rhombohedral Sb (R-3m), -2.4% biaxial strain in the (0001) plane | GGA-PBEsol | avg. Fermi velocity v_F 6.897 10⁵ m/s | energy relative to the unstrained structure 9.323 meV atom⁻¹ | ⟨σ_∥⟩ (tension positive) -1.974 GPa
ZrN (P63/mmc), -3% uniaxial strain along [1-100] | RPBE (remark: doubtful) | avg. Fermi velocity v_F 4.612 10⁵ m/s